[r2SCAN] Sn at the (11-23)[1-100] symmetric tilt grain boundary of hcp Ru, Ru substitutional site, 1.7 Å off the boundary plane, 1 solute/0.83 nm² (remark: this method missed its lab check): segregation energy from substitutional solution in bulk ruthenium (negative when the solute is bound) = -0.67 eV